Sr2NiMoO6 in I4/m by derived from Berry phases for the Born charges (r²SCAN+U) => largest principal Born charge of Mo 7.63 e
double perovskite Ba2MnMoO6 in No. 225 by derived from Berry phases for the Born charges (r²SCAN+U) => largest principal Born charge of Mo 7.47 e